Simulation summary

Na2SnGeCl6 (R3) by r2SCAN → hole conductivity effective mass (directional harmonic mean) 1.849 m0, arithmetic mean of the Voigt and Reuss shear moduli 3.70 GPa, Young's modulus (Voigt–Reuss–Hill average) 9.56 GPa, elastic constant C11 13.95 GPa, elastic constant C12 7.91 GPa
MgBe3O4 (P6_3mc) by BLYP → hole conductivity effective mass (directional harmonic mean) 1.569 m0
NaTlI2 (R3m) by TASK → hole conductivity effective mass (directional harmonic mean) 0.896 m0
CaBi2S4 (C2/m) by PBEsol → hole conductivity effective mass (directional harmonic mean) 0.852 m0, arithmetic mean of the Voigt and Reuss shear moduli 18.57 GPa, Young's modulus (Voigt–Reuss–Hill average) 46.15 GPa, highest phonon frequency at q = 0 for the cell used in the calculation 264.4 1/cm, VRH Poisson's ratio 0.243, speed of sound (longitudinal, polycrystalline) 3.281 km s⁻¹
Pb2ClF5 (I4mm) by r2SCAN → hole conductivity effective mass (directional harmonic mean) 0.848 m0
Sr4TiSnO8 (C2/m) by r2SCAN+D3(BJ)-ATM (remark: doubtful) → hole conductivity effective mass (directional harmonic mean) 1.591 m0
Ba4BiTe2I (I4/mmm) by MS-PBEl → hole conductivity effective mass (directional harmonic mean) 0.402 m0
NaAlPoTe (Ima2) by vdW-DF-C09 (remark: doubtful) → hole conductivity effective mass (directional harmonic mean) 0.584 m0
In2S2Te (I4_1md) by HSE06 → hole conductivity effective mass (directional harmonic mean) 2.179 m0
Hf2Se4I3Br (P1) by r2SCAN+D3(BJ) → hole conductivity effective mass (directional harmonic mean) 1.942 m0, highest phonon frequency at q = 0 for the cell used in the calculation 317.6 1/cm, mixing enthalpy with respect to C2/m HfSe2I2 and C2/m HfSe2Br2 6.052 meV per atom
Na2ZnO2 (R-3m) by HSE06 (remark: doubtful) → hole conductivity effective mass (directional harmonic mean) 2.783 m0
RaPdCl6 (R-3m) by LAK → hole conductivity effective mass (directional harmonic mean) 1.567 m0
Sn4S2TeSe (Pm) by LDA → hole conductivity effective mass (directional harmonic mean) 0.195 m0, arithmetic mean of the Voigt and Reuss shear moduli 22.75 GPa, Young's modulus (Voigt–Reuss–Hill average) 56.58 GPa, highest phonon frequency at q = 0 for the cell used in the calculation 249.8 1/cm, VRH Poisson's ratio 0.244
Sc4GaN5 (Immm) by LDA (remark: doubtful: the gap is so narrow that the bands may be inverted) → hole conductivity effective mass (directional harmonic mean) 0.396 m0
Hf2Zr2S3Se5 (P3m1) by TASK → hole conductivity effective mass (directional harmonic mean) 0.327 m0
KRbS (P42/mmc) by PBEsol → hole conductivity effective mass (directional harmonic mean) 2.387 m0, arithmetic mean of the Voigt and Reuss shear moduli 8.43 GPa, Young's modulus (Voigt–Reuss–Hill average) 22.03 GPa, elastic constant C11 30.21 GPa, elastic constant C12 15.23 GPa